Simulation summary

SrSn2Se3 (P-3m1), As substituting for Se (next to 6 Sn), 1 in 12 / optPBE-vdW / substitutional energy: 1.46 eV
Mn2CdBr6, Se_Br defect in a sheet, 1 out of 24 / HSE06 (remark: doubtful: it includes the strain energy of another functional's geometry) / substitutional energy: 2.15 eV
CrTi4CN4 (R3m), Pb_Ti defect (site 2 of 4), 1 out of 16 / SevenNet-0 (machine-learned potential) / substitutional energy: 7.08 eV
chalcopyrite GaCuS2 (I-42d), Li_Cu defect, 1 out of 10 / PBEsol / substitutional energy: -1.66 eV